Computed values

r2SCAN meta-GGA predicts that BaSr3Ca4Sn4 [Pm] has a mh* (harmonic average over directions) of 0.398 m₀, a maximum zone-centre phonon frequency ω_max of the modelled cell of 184.6 1/cm and a mixing energy relative to BaCaSn and SrCaSn in the Pnma structure of 3.017 meV/atom. GFN1-xTB (tight binding) gives SbB₄P₃As₂ [R3m] (at 6 GPa) (remark: without LO-TO splitting) a highest Γ-point phonon frequency of 784 1/cm. r2SCAN meta-GGA predicts that Sc₂BiSbSe₂ [P4mm] has a ρ of 6.390 g/cm^3, an average nearest-neighbor distance of 2.816 angstrom, a mean interatomic distance between antimony and its 5 nearest neighbouring atoms of 3.032 angstrom and a mean interatomic distance between bismuth and its 5 nearest neighbouring atoms of 3.059 angstrom. HISS gives Sc₂AuGa₃ [P3m1] a density of states within about 0.2 eV of the Fermi energy of 0.170 states/eV per atom.